DFT results

Pt5AgSi [P4/mmm]; PBEsol + spin-orbit coupling; resistivity at 300 K with current parallel to a: 14 μΩ cm; resistivity ρ_c at T = 300 K: 24 μΩ cm
Cd2MgTe3 [Cc], p-type carriers; r²SCAN + spin-orbit coupling; S (600 K, doping 1e+18 cm⁻³): 594 uV/K; S (600 K, doping 1e+19 cm⁻³): 396 uV/K; S (600 K, doping 1e+20 cm⁻³): 208 uV/K; S (600 K, doping 1e+21 cm⁻³): 70 uV/K